First-principles data

crystal	space group	method	remark	E_mix (ref. Zr2CSi and Hf2CSi, both Pmc21) [meV per atom]
ordered Hf1.5Zr0.5CSi	Pm	r2SCAN	doubtful: the cell and its end members may not have kept one structure	-0.033